Simulation summary

formula	case	functional	remark	mass-weighted displacement ΔQ between the charge states (+4/+3) [amu^½ Å]	largest displacement of an atom between the charge states (+4/+3) [Å]
4H-carborundum	Si_i, net spin 0 μB at charge +4 and 1 μB at charge +3, in a metastable form at charge +4	r²SCAN	one charge is never the lowest (negative U); one charge would lose its carrier to a band	0.98	0.10